## reaction Ru(C2H5)Cp(CO)2* + O* → Ru(C2H4)Cp(CO)2* + OH* on Ru(0001)
harmonic transition-state theory on r²SCAN+rVV10//rev-vdW-DF2 results
remark: the same calculation in rev-vdW-DF2 missed its lab check on barriers
log₁₀(k$_1$/s⁻¹), forward step, per site with θ = 1 for each adsorbed reactant, T = 200 °C: -3.9
log₁₀(k$_1$/s⁻¹), forward step, per site with θ = 1 for each adsorbed reactant, T = 300 °C: -1.0
log₁₀(k$_1$/s⁻¹), forward step, per site with θ = 1 for each adsorbed reactant, T = 400 °C: 1.0
base-10 logarithm of the per-site reverse rate constant in s⁻¹ at 300 °C and unit coverages: -9.7

## CaHfO$_3$ with the perovskite structure, (001) film coherently strained by -3% in plane, P21/m, pseudocubic frame with a ≤ b, monodomain at 0 K and fixed strain
r²SCAN+rVV10 with PBEsol's Born charges and ε∞ results
remark: not checked against measurements
out-of-plane dielectric constant between fields of ±1 MV/cm: 30.8
electric-field-induced polarisation normal to the film plane at 1 MV/cm: 2.64 μC cm⁻²
stored energy density at an out-of-plane field of 1 MV/cm: 1.32 J/cm³

## gas-phase ion-pair formation e⁻ + NiMe → Ni⁺ + CH3⁻ + e⁻
ωB97M-V//ωB97X-D3(BJ) results
remark: not checked against measurements; the double hybrid and the other functionals disagree
thermodynamic threshold energy at 0 K: 10.07 eV

## single Ru adatom on the Cu_0.75Mo_0.25 top layer of Cu(100)
r²SCAN+rVV10 results
remark: not checked against measurements; the added element's arrangement is assumed
lowest hopping diffusion barrier: 1.197 eV
energy barrier for the exchange mechanism with a surface atom: 0.884 eV

## SiCl$_4$–graphene adsorption complex (freestanding sheet), undissociated, 0.77 molecules/nm²
r²SCAN+rVV10 results
net atoms-in-molecules (Bader) charge on the adsorbate: 0.00 e
ΔΦ$_{ads}$: 0.02 eV

## the gas-phase dissociative electron attachment e⁻ + AlMe(SiMe3) → Al(SiMe3)⁻ + CH3
r²SCAN-D4//ωB97X-D3(BJ) results
remark: not checked against measurements
thermodynamic threshold energy at 0 K: 1.54 eV

## indium- and yttrium-codoped wurtzite AlN, with 4.17% and 4.17% of cation sites occupied, respectively, zero stress, one Al$_{44}$In$_2$Y$_2$N$_{48}$ special quasirandom structure (SQS)
r²SCAN+rVV10 results
open-circuit LA velocity along c, v$_L$^D: 10.22 km s⁻¹

## O interstitial defect near the interface between SiO$_2$ and the underlying Si$_3$N$_4$, 1.9 Å inside a-SiO$_2$ from interface 1, Si coordination number 2 (q = +2) and 2 (q = -2)
DFT-r2SCAN results
remark: one site in one model; includes a wider rearrangement of the stack; the defect moves or rebonds away from this site; the same calculation in HSE06 missed its lab check
effective correlation energy U (negative for negative-U behavior), charge state -1: -2.08 eV